We ran r2SCAN+D3(BJ) on Ga₈S₈TeSe₃ (Pmm2, No. 25) (remark: doubtful: it includes the strain energy of another functional's geometry) and found that its ΔH_mix relative to Ga₂S₂Te (I41md) and Ga₂S₂Se (I41md) is 1.902 meV per atom.
We ran PBEsol+D3(BJ) on Ga₈S₈Te₃Se (Pmm2, No. 25) (remark: doubtful: it includes the strain energy of another functional's geometry) and found that its ΔH_mix relative to Ga₂S₂Te (I41md) and Ga₂S₂Se (I41md) is 2.379 meV per atom.